Computed values

When ordered Hf1.5Zr0.5C (space group #166) is calculated with DFT (r2SCAN), the surface energy of the lowest termination of the easiest face at the C-rich limit is 1.79 J/m² and the work function of the lowest termination of the easiest face at the C-rich limit is 4.58 eV.

When Ta3C2 (tantalum carbide) (space group #164) is calculated with DFT (r2SCAN), the surface energy of the lowest termination of the easiest face at the C-rich limit is 2.47 J/m² and the work function of the lowest termination of the easiest face at the C-rich limit is 4.84 eV.

We ran DFT (r2SCAN) on Ta4C3 (tantalum carbide) (space group #160) and found that its surface energy of the lowest termination of the easiest face at the C-rich limit is 3.48 J/m².

We ran DFT (r2SCAN) on Ti4WC5 (titanium tungsten carbide) (space group #166) and found that its surface energy of the lowest termination of the easiest face at the C-rich limit is 1.62 J/m² and its work function of the lowest termination of the easiest face at the C-rich limit is 4.07 eV.

We ran DFT (r2SCAN) on Hf2Al4C5 (hafnium aluminum carbide) (space group #166) and found that its surface energy of the lowest termination of the easiest face at the C-rich limit is 1.17 J/m² and its work function of the lowest termination of the easiest face at the C-rich limit is 4.14 eV.